Simulation summary

We ran r2SCAN+rVV10 on the (102) face of potassium lanthanum tin telluride (KLa3SnTe3) (space group P2_1/m) and found that its surface energy γ is 0.57 J m-2.

We ran r2SCAN meta-GGA on the (001) face of Pb4Zr3TiO12 (PZT 75/25) (space group I4mm) (remark: may be polar) and found that its surface energy γ is 1.98 J m-2.

We ran r2SCAN+U on the (001) face of MoO3 (molybdic oxide) (space group P2_12_12_1) and found that its surface energy γ is 0.28 J m-2.

We ran r2SCAN+rVV10 on the (013) face of Pd7PtIn2Al2 intermetallic (space group Pm) and found that its surface energy γ is 1.70 J m-2.

When the (010) surface of MgBeGeO4 (space group Pnma) is calculated with r2SCAN meta-GGA, the surface energy γ is 1.48 J m-2.

When the (001) face of Mn4RuSiB2 (space group I4/mcm) is calculated with r2SCAN meta-GGA, the surface energy γ is 2.01 J m-2.

When the (3-2-12) face of Nb6Tc7Al intermetallic (space group R-3) is calculated with r2SCAN meta-GGA, the surface energy γ is 2.83 J m-2.

When the (001) face of lanthanum titanium vanadium nitride (LaTi3VN5) (space group Pmmn) is calculated with DFT (PBEsol), the surface energy γ is 0.88 J m-2.